Computed values

| Crystal | Space group | System | Functional | Remark | Result |
|---|---|---|---|---|---|
| orthorhombic PtRhTa | #44 | - | HSE | doubtful: it relaxed to a cell whose proportions differ from the given one's by over 8%; without LO-TO splitting | highest optical phonon frequency at Γ 208 cm^-1 |
| monoclinic CsKO2Pd | #12 | keeping the KRbPdO2 lattice | r²SCAN | - | lowest zone-center optical phonon frequency (negative if imaginary) 62.35 cm^-1 |
| tetragonal AlCSc2Zr | #123 | - | r²SCAN | - | mean atomic volume 18.2 Å³/atom |
| monoclinic I2Pb3S2 | #12 | - | PET-MAD-S 1.6 (machine-learned potential) | - | enthalpy of formation -0.80 eV/atom |